| compound | symmetry | functional | average electron effective mass [m₀] |
|---|---|---|---|
| LuSbO4 | P4/nbm | TASK | 0.44 |